According to DFT-r2SCAN, an α-In2Se3-type monolayer of GaInSSe2 (Se-Ga-S-In-Se from the bottom) (the polar form is the one with its fourfold metal below, in a form with sixfold metals and the middle anion centred (AbCaB), on the polar form's lattice) (remark: not checked against measurements) has an energy relative to the polar phase of 777.64 meV per 5-atom cell.